[r²SCAN] FeCr2S4 in C2/m, (20-1) surface, ending in S over Cr: μ_loc (topmost Cr atoms) = 2.68 μ_B, μ_loc (topmost Fe atoms) = 3.38 μ_B
[r2SCAN+U] Mg₂NiO₃(101) surface in Immm, top layer MgO, then NiO: μ_loc (topmost Ni atoms) = 1.61 μ_B
[r²SCAN] ZnMnS₂(112̄0) surface in P3m1, top layer ZnMnS₂, then ZnMnS₂: μ_loc (topmost Mn atoms) = 4.09 μ_B
[r²SCAN] TaMnRuRh(100) surface in F4̄3m, top layer a half-occupied layer of RuRh, then TaMn: μ_loc (topmost Ru atoms) = 0.41 μ_B, μ_loc (topmost Rh atoms) = 0.34 μ_B, μ_loc (topmost Mn atoms) = 4.00 μ_B